Computed values

When SrCaAg (Pnma) is calculated with DFT (r2SCAN), the calculated electronic band gap is 0.00 eV.

When La3ScO6 (Cmc2_1) is calculated with hybrid DFT (HSE06), the calculated smallest valence-to-conduction band separation at the same k-point is 5.47 eV and the calculated SOC-corrected band gap is 5.41 eV.

When ruthenium-99 Mössbauer spectra of RuP3O9 (P2_1/c) is calculated with DFT (r2SCAN), the Ru Mössbauer isomer shift with respect to ruthenium metal is -0.69 mm/s, the ruthenium nuclear quadrupole coupling e²Qq is -1.57 mm/s, the EFG V_zz (Ru) is -20.3 ×10²¹ V/m² and the electric field gradient asymmetry η at the ruthenium nucleus is 0.12.

We ran r2SCAN+rVV10 on LaRhSb2 (P4/nmm) and found that its worst-axis ρ_0λ is 35.7 ×10⁻¹⁶ Ω m² and its transport spin polarization P_t is 15 %.

We ran DFT (r2SCAN) on YAgGa3 (I-4m2) and found that its absorptive part of the interband relative permittivity at 0.5 eV is 49, its absorptive part of the interband relative permittivity at 0.75 eV is 30, its absorptive part of the interband relative permittivity at 1 eV is 33, its absorptive part of the interband relative permittivity at 1.25 eV is 30, its absorptive part of the interband relative permittivity at 1.5 eV is 33 and its absorptive part of the interband relative permittivity at 2 eV is 20.

We ran DFT (r2SCAN) on Ti2MnPt3 (P4/mmm) and found that its 3d-projected electron count per Ti site in the occupied bands is 2.9, its occupied Ti 3d band centre relative to E_F is -2.22 eV, its 3d-projected electron count per Mn site in the occupied bands is 5.5, its occupied Mn 3d band centre relative to E_F is -3.38 eV, its 5d-projected electron count per Pt site in the occupied bands is 8.9 and its occupied Pt 5d band centre relative to E_F is -4.07 eV.

When Hf5P2Te4 (R-3m) is calculated with r2SCAN+rVV10, the R at λ = 450 nm is 45 %, the R at λ = 550 nm is 44 %, the R at λ = 633 nm is 49 % and the R at λ = 650 nm is 49 %.

We ran r2SCAN+U on Ce2U2O7 (Fd-3m) and found that its E_form is -3.70 eV/atom.

When La2Mg3Ni2Zn (Cm) is calculated with DFT (r2SCAN), the R at λ = 450 nm is 60 %, the R at λ = 550 nm is 61 %, the R at λ = 633 nm is 60 % and the R at λ = 650 nm is 59 %.

We ran r2SCAN+rVV10 on Ga3Cl7 (Pna21) and found that its K/μ is 2.10, its longitudinal wave velocity is 2.59 km/s, its shear sound velocity is 1.40 km/s, its Debye sound velocity v_D is 1.56 km/s, its Debye temp. is 156 K and its lower limit of lattice thermal conductivity is 0.34 W m-1 K-1.

When Rb3AuSi4 (Pmmn) is calculated with DFT (r2SCAN), the energy offset between the first and second valence bands is 0.00 eV.

We ran r2SCAN+rVV10 on the 121Sb Mössbauer spectrum of AgSbTe2 (P4/mmm) and found that its Sb IS vs. InSb is -4.15 mm/s and its antimony nuclear quadrupole coupling e²Qq is 0.43 mm/s.